Al at the Σ5 (310)[001] symmetric tilt grain boundary in fcc Ir, 1.07 solute atoms per nm²; RPBE (remark: the same calculation in r2SCAN missed its lab check); solute segregation energy from its most stable site in bulk Ir to the most favourable segregation site (negative for exothermic segregation) -0.19 eV